r2SCAN gives a Co5Pt4(110) slab [I4/mmm, tetragonal] an electron work function of 5.02 eV. r2SCAN gives a LiNi4O5(201) slab [C2/m, monoclinic] an electron work function of 4.66 eV. r2SCAN gives a ScCu4Al(201) slab [Cmmm, orthorhombic] an electron work function of 4.26 eV. r²SCAN+rVV10 predicts that a Sc3Bi2Se(10-13) slab [P63/mmc, hexagonal] has an electron work function of 3.12 eV. r2SCAN predicts that a NiRh3Zn4(104) slab [P4/mmm, tetragonal] (no spin) has an electron work function of 4.80 eV. r2SCAN gives a ScRhGe(101) slab [Pnma, orthorhombic] an electron work function of 3.49 eV. r2SCAN gives the (010) surface of MgCuAl2 [Cmcm] an electron work function of 3.60 eV. r2SCAN predicts that a La3SiBr3(310) slab [I4132, cubic] has an electron work function of 2.61 eV. vdW-DF3-opt2 predicts that an YAlC(111) slab [Cmcm, orthorhombic] has an electron work function of 3.80 eV. r2SCAN predicts that a ScCoGe(101) slab [Pnma, orthorhombic] has an electron work function of 3.47 eV. r²SCAN+rVV10 gives a MgRh2Sb(221) slab [Fm-3m, cubic] an electron work function of 4.08 eV. r²SCAN+rVV10 predicts that the (111) surface of MgNi2 [Fd-3m] has an electron work function of 3.50 eV. r2SCAN predicts that a MnCo5Ga2(001) slab [I4/mmm, tetragonal] has an electron work function of 4.53 eV. r2SCAN gives a LaScPd2Ge2(10-13) slab [P-3m1, trigonal] an electron work function of 3.29 eV. r2SCAN gives a TiNb2C2(131) slab [C2/c, monoclinic] an electron work function of 3.93 eV. r2SCAN gives a ScNiSn(101) slab [Pnma, orthorhombic] (no spin) an electron work function of 3.71 eV.